the P63mc phase of GaN incorporating 2.7×10²¹ Sn atoms per cm³ in place of 6.25% of its N atoms (periodically repeated neutral dopants, lattice constants fixed at the undoped r2SCAN values, no SOC) was studied in TASK on r2SCAN geometries (remark: not checked against measurements), where its calculated minority-channel Sn p gap-level centroid, E − E<sub>VBM</sub> equals 1.41 eV, its calculated minimum energy of the minority-spin Sn p impurity band in the band gap, measured from the valence-band edge equals 0.90 eV, its calculated top of the spin-minority Sn p states within the gap relative to the valence band maximum equals 1.99 eV, its occupancy of the minority-spin Sn p-like gap state equals 100 % and its fraction of the minority-spin Sn p in-gap state localized on Sn equals 35 %.